bare W(110), Zn atom (bonded to 4 W of the surface) of the adsorbed product of the step ZnEt* → Zn* + Et* (earlier: ZnEt2 dissociates at its bond to Et), coverage 0.88 per nm² / PBEsol ΔSCF on r2SCAN+rVV10 geometries (remark: not checked against measurements; the product may have lower forms) / work-function-corrected Zn 2p3/2 core-level shift relative to Zn bonded to 2 C in gaseous ZnEt2 (adsorbate-free surface Φ added) -2.33 eV
Si vacancy near the interface of a SiO2 layer on 4H-SiC(1-100), in 4H-SiC at 1.0 Å from interface 1, a (3C, 1O)-coordinated site / HSE06 hybrid DFT (remark: one site in one model; the defect moves or rebonds away from this site) / total spin magnetisation in charge state +1 1 μB / minimum carbon–carbon separation across the vacancy in the +1 charge state 1.55 Å / largest atomic Hirshfeld spin population, on C, charge state +1 0.54 μB
bare monoclinic ZrO2(-111), reaction ZnEt* → Zn* + Et* (further dissociation; following ZnEt2 → ZnEt* + Et*; the grafted Zn is bonded to one O of the surface), 1.33 nm² cell / transition-state theory on rev-vdW-DF2//r2SCAN+rVV10 (remark: not checked against measurements; the saddle may be that of another motion) / base-10 logarithm of the barrier-crossing rate constant in s⁻¹ at 100 °C -18.2 / base-10 logarithm of the barrier-crossing rate constant in s⁻¹ at 200 °C -11.8 / base-10 logarithm of the barrier-crossing rate constant in s⁻¹ at 300 °C -7.7 / base-10 logarithm of the barrier-crossing rate constant in s⁻¹ at 400 °C -4.8
gas-phase protolysis Cu(iPr-amd) + (CH3)2NNH2 → Cu(CH3N(CH3)NH) + HiPr-amd, HiPr-amd: N,N'-diisopropylacetamidine, iPr-amd: N,N'-diisopropylacetamidinate / transition-state theory with Eckart tunneling on ωB97M-V//ωB97X-D3(BJ) (remark: this method missed its lab check on rates; in ωB97M-V at 300 °C it's limited by the products' separation, so only an upper bound; overstated, as the saddle lies below the reactants) / log10(k∞/k_coll) at 100 °C -6.7 / log10(k∞/k_coll) at 200 °C -5.2 / log10(k∞/k_coll) at 300 °C -4.2 / log10(k∞/k_coll) at 400 °C -3.4
gaseous NiCpH, name: (cyclopentadienyl)hydridonickel / binary-encounter-Bethe (BEB) theory on G0W0 levels//ωB97X-D3(BJ) (remark: not checked against measurements) / ionization rate constant Kiz for Maxwellian electrons at Te = 2 eV 5.3e-16 m³/s / ionization rate constant Kiz for Maxwellian electrons at Te = 3 eV 3.7e-15 m³/s / ionization rate constant Kiz for Maxwellian electrons at Te = 5 eV 2.1e-14 m³/s / ionization rate constant Kiz for Maxwellian electrons at Te = 10 eV 1e-13 m³/s
elementary step *CH3CH2CH2 → *CH3CHCH2 + *H over Sc/Si-terminated ScSi(010) (lattice parameters ordered c < a < b) / RPBE//rev-vdW-DF2 (remark: not checked against measurements) / ΔrE for separately adsorbed species 0.60 eV
phosphorus at the Σ7 (321)[-111] symmetric tilt grain boundary in fcc copper, 1 solute atom per 0.96 nm² / r2SCAN meta-GGA (remark: only its sign was checked against measurements) / effect of solute on work of separation, per solute atom, Rice-Wang (positive = cohesion-enhancing, negative = embrittling), ground-state solute site on either fracture surface -0.62 eV / solute-induced change in work of separation, with the solute at its most stable site on either fracture surface -0.10 J m-2
SiHMe3 adsorbed on fluorinated rutile SnO2(110), with 4.7 terminal F and 4.7 bridging F per nm², coverage 0.78 per nm², intact / HSE06-D3//r2SCAN+rVV10 (remark: not checked against measurements; depends on the slab's thickness; at best metastable, as a reacted form is lower in r2SCAN+rVV10) / energy of adsorption, negative when adsorption is favorable -0.57 eV